DFT results

compound	symmetry	functional	conduction-band effective mass [mₑ]
Ge2 O6 Sr1 Zn1	C2/c	r2SCAN	0.39